We ran PBE on Ti2Nb3VN6 in Cm, No. 8 and found that its formation energy is -1.25 eV per atom.
We ran PET-MAD-S 1.6 (machine-learned potential) on GeSi2N4 in Pm, No. 6 and found that its formation energy is -0.92 eV per atom.